First-principles data

| crystal | symmetry | system | theory | softest optical mode frequency at q = 0 (negative if unstable) [cm-1] |
|---|---|---|---|---|
| scandium bismuth aluminum oxide (ScBi2AlO6) | R3 | - | MACE-MPA-0 (machine-learned potential) | 70.45 |
| Si-III | - | +1.5% biaxial strain in the (001) plane | EDIP (force field) | 65.88 |
| MnP-type NiSi | Pnma | +2.4% uniaxial strain along [001] | PBE | 147.0 |
| SiGe | P3m1 | - | GFN1-xTB (tight binding) | 47.68 |
| sodium arsenide (Na3As) | P6_3/mmc | - | PBEsol | 60.00 |
| CsCu2Br3 | Cmcm | on the lattice of CsCu2I3 | PBE | -34.93 |
| magnesium zinc oxide (MgZn3O4) | C2/m | - | SevenNet-l3i5 (machine-learned potential) | 119.9 |
| PtNiAl2 intermetallic | P4/mmm | - | PBEsol | 111.1 |